First-principles data

Compound, Symmetry, Case, Theory, Remark, Result
Ag2SnSSe2, Cmc21, "(010) surface, 3.6 Å film", DFT-HSE06, -, electron affinity 3.87 eV
cesium vanadium chloride CsVCl6, C2/m, "(010) surface, 10.3 Å film", WC, -, calculated band gap 0.77 eV
Mg4IrCu, P4/mmm, "neutral Mg-on-Cu antisite, 24-atom cell, from the pure elements", AM05, doubtful: it includes the strain energy of another functional's geometry, defect formation energy 0.56 eV
Li2TiTeO6, R3, "Na substituting for Li (3-fold site), 1 in 8", DFT-r2SCAN, -, substitution energy 0.88 eV